Ti at the Σ5 (001) twist grain boundary in fcc Cu, 1.56 solute atoms per nm² by GGA-PBEsol (remark: the same calculation in r2SCAN missed its lab check) -> segregation energy from its most stable site in bulk Cu (negative if bound) (most stable site) -0.29 eV